DFT results

Q: What does DFT (PBEsol) give for N at the Σ5 (210)[001] symmetric tilt grain boundary in fcc Ir (one solute atom per 0.83 nm²) (remark: the same calculation in r2SCAN missed its lab check)?
A: The minimum segregation energy over all sites, relative to an interstitial site in bulk Ir (negative if bound) is -1.41 eV.